First-principles data

crystal  symmetry  theory  result  experimental value
BiSbSeTe$_2$  P2/m  PBE+D3(BJ)  arithmetic mean of the Voigt and Reuss shear moduli 24.26 GPa; Hill Young's modulus E$_H$ 60.35 GPa; ν$_{VRH}$ 0.244  -
FeRu$_3$  P6$_3$/mmc  PET-OMat-S (machine-learned potential)  arithmetic mean of the Voigt and Reuss shear moduli 160.5 GPa; Hill Young's modulus E$_H$ 400.2 GPa; C11 468.8 GPa; C12 136.9 GPa; C13 153.0 GPa; C33 552.2 GPa  -
VGaO$_3$  R32  PET-OMat-S (machine-learned potential)  arithmetic mean of the Voigt and Reuss shear moduli 73.45 GPa; Hill Young's modulus E$_H$ 195.8 GPa; C11 315.9 GPa; C12 170.1 GPa; C13 129.4 GPa; C33 277.4 GPa  -
MgCdZn$_2$S$_4$  P3m1  PET-MAD-S 1.6 (machine-learned potential)  arithmetic mean of the Voigt and Reuss shear moduli 23.10 GPa; Hill Young's modulus E$_H$ 61.97 GPa; C11 95.76 GPa; C12 50.34 GPa; C13 43.98 GPa; C33 118.8 GPa  -
Zn$_7$Hg$_2$S$_3$Te$_6$  Cm  Stillinger-Weber (force field)  arithmetic mean of the Voigt and Reuss shear moduli 25.90 GPa; Hill Young's modulus E$_H$ 69.08 GPa; highest Γ-point phonon frequency of the simulation cell 403.2 cm-1; ΔH$_{mix}$ relative to Hg$_3$STe$_2$ (P3m1) and Zn$_3$STe$_2$ (P3m1) 4.100 meV per atom; ν$_{VRH}$ 0.333; longitudinal sound speed in the polycrystalline material 4.160 km s⁻¹  -
MgCdSn$_2$O$_6$  R3  MACE-MPA-0 (machine-learned potential)  arithmetic mean of the Voigt and Reuss shear moduli 56.49 GPa; Hill Young's modulus E$_H$ 148.6 GPa; highest Γ-point phonon frequency of the simulation cell 601.3 cm-1; ΔH$_{mix}$ relative to CdSnO$_3$ (R$\bar{3}$) and MgSnO$_3$ (R$\bar{3}$) 5.575 meV per atom; ν$_{VRH}$ 0.316; longitudinal sound speed in the polycrystalline material 5.794 km s⁻¹  -
Zr$_2$NbCN$_2$  Imm2  PET-MAD-S 1.6 (machine-learned potential)  arithmetic mean of the Voigt and Reuss shear moduli 141.1 GPa; Hill Young's modulus E$_H$ 350.3 GPa; ν$_{VRH}$ 0.241; longitudinal sound speed in the polycrystalline material 7.538 km s⁻¹; v$_t$ (polycrystal) 4.400 km s⁻¹; θ$_D$ from the mean sound velocity 635.0 K  -
face-centered cubic Au  -  EAM (force field)  arithmetic mean of the Voigt and Reuss shear moduli 27.53 GPa; Hill Young's modulus E$_H$ 78.30 GPa; C11 186.5 GPa; C12 157.5 GPa; C44 42.21 GPa  shear modulus = 28 GPa (fcc, 293 K), Young's modulus = 78 GPa (293 K), C11 = 191 GPa (fcc), C12 = 163.8 GPa (single crystal), C44 = 42 GPa (fcc)
BaCa2F6  Immm  PET-MAD-S 1.6 (machine-learned potential)  arithmetic mean of the Voigt and Reuss shear moduli 30.46 GPa; Hill Young's modulus E$_H$ 80.47 GPa; ν$_{VRH}$ 0.321; longitudinal sound speed in the polycrystalline material 5.408 km s⁻¹; v$_t$ (polycrystal) 2.778 km s⁻¹; θ$_D$ from the mean sound velocity 371.6 K  -
FeCoNi  C2/m  MEAM (force field)  arithmetic mean of the Voigt and Reuss shear moduli 78.80 GPa; Hill Young's modulus E$_H$ 209.2 GPa  FeCoNi (fcc, Fm-3m): shear modulus = 62.1 GPa, Young's modulus = 162.3 GPa (tensile test)
WO$_3$  P4/nmm  GGA-PBE  arithmetic mean of the Voigt and Reuss shear moduli 90.87 GPa; Hill Young's modulus E$_H$ 228.2 GPa; C11 333.0 GPa; C12 190.4 GPa; C13 83.68 GPa; C33 165.1 GPa  -
ScBi$_2$AlO$_6$  R3  GGA-PBE  arithmetic mean of the Voigt and Reuss shear moduli 62.86 GPa; Hill Young's modulus E$_H$ 159.2 GPa; C11 240.0 GPa; C12 113.5 GPa  -
zinc-blende SiGe  F-43m  DFT-LDA  arithmetic mean of the Voigt and Reuss shear moduli 59.17 GPa; Hill Young's modulus E$_H$ 143.6 GPa; C11 141.4 GPa; C12 54.36 GPa; C44 72.66 GPa; ν$_{VRH}$ 0.213  -
InGa$_3$Se$_2$S$_2$  P3m1  MACE-MPA-0+D3(BJ) (machine-learned potential)  arithmetic mean of the Voigt and Reuss shear moduli 22.68 GPa; Hill Young's modulus E$_H$ 56.26 GPa; C11 85.44 GPa; C12 26.31 GPa; C13 10.46 GPa; C33 65.76 GPa  -
Mg5S4Te  R-3m  MACE-MPA-0 (machine-learned potential)  arithmetic mean of the Voigt and Reuss shear moduli 38.46 GPa; Hill Young's modulus E$_H$ 96.28 GPa; C11 112.2 GPa; C12 40.58 GPa; C13 37.47 GPa; C33 126.9 GPa  -
TiIrSi$_2$  Pmc2$_1$  PET-OMat-S (machine-learned potential)  arithmetic mean of the Voigt and Reuss shear moduli 53.24 GPa; Hill Young's modulus E$_H$ 144.9 GPa; ν$_{VRH}$ 0.360; longitudinal sound speed in the polycrystalline material 5.337 km s⁻¹; v$_t$ (polycrystal) 2.494 km s⁻¹; θ$_D$ from the mean sound velocity 343.9 K  -
Co$_4$Pt$_3$Pd  Pmmm  MACE-MPA-0 (machine-learned potential)  arithmetic mean of the Voigt and Reuss shear moduli 104.7 GPa; Hill Young's modulus E$_H$ 270.9 GPa; ν$_{VRH}$ 0.293  -
Pb2TeS  P4/mmm  rev-vdW-DF2  arithmetic mean of the Voigt and Reuss shear moduli 25.71 GPa; Hill Young's modulus E$_H$ 64.66 GPa; ΔH$_{mix}$ relative to PbS (Fm$\bar{3}$m) and PbTe (Fm$\bar{3}$m) 86.42 meV per atom; ν$_{VRH}$ 0.257; longitudinal sound speed in the polycrystalline material 3.260 km s⁻¹; v$_t$ (polycrystal) 1.864 km s⁻¹  -
K$_3$BiO$_3$  P2$_1$3  GGA-PBEsol  arithmetic mean of the Voigt and Reuss shear moduli 9.98 GPa; Hill Young's modulus E$_H$ 25.64 GPa; C11 32.09 GPa; C12 13.70 GPa  -
ordered HgTe$_{0.25}$Se$_{0.75}$  P$\bar{4}$3m  PET-OMat-S+D3(BJ) (machine-learned potential)  arithmetic mean of the Voigt and Reuss shear moduli 13.59 GPa; Hill Young's modulus E$_H$ 36.90 GPa; highest Γ-point phonon frequency of the simulation cell 159.5 cm-1; ΔH$_{mix}$ relative to HgSe (F$\bar{4}$3m) and HgTe (F$\bar{4}$3m) 5.071 meV per atom; ν$_{VRH}$ 0.358; longitudinal sound speed in the polycrystalline material 2.799 km s⁻¹  -
CuAg3O2  R-3m  GGA-PBE  arithmetic mean of the Voigt and Reuss shear moduli 2.90 GPa; Hill Young's modulus E$_H$ 8.59 GPa; highest Γ-point phonon frequency of the simulation cell 616.7 cm-1; ΔH$_{mix}$ relative to Cu$_2$O (Pn$\bar{3}$m) and Ag$_2$O (Pn$\bar{3}$m) -19.70 meV per atom; ν$_{VRH}$ 0.481  -
CsKSn$_4$Cl$_{10}$  I422  PET-OMAD-S (machine-learned potential)  arithmetic mean of the Voigt and Reuss shear moduli 6.10 GPa; Hill Young's modulus E$_H$ 15.85 GPa; highest Γ-point phonon frequency of the simulation cell 239.5 cm-1; ν$_{VRH}$ 0.300; longitudinal sound speed in the polycrystalline material 2.400 km s⁻¹; v$_t$ (polycrystal) 1.283 km s⁻¹  -
ordered Ta$_{0.5}$Nb$_{0.5}$Te$_4$  P422  GGA-PBEsol  arithmetic mean of the Voigt and Reuss shear moduli 21.32 GPa; Hill Young's modulus E$_H$ 54.18 GPa; ν$_{VRH}$ 0.271; longitudinal sound speed in the polycrystalline material 3.005 km s⁻¹; v$_t$ (polycrystal) 1.685 km s⁻¹; θ$_D$ from the mean sound velocity 182.5 K  -
WCu5  P6322  MACE-MPA-0 (machine-learned potential)  arithmetic mean of the Voigt and Reuss shear moduli 50.93 GPa; Hill Young's modulus E$_H$ 139.9 GPa; C11 275.7 GPa; C12 178.7 GPa; C13 119.2 GPa; C33 273.6 GPa  -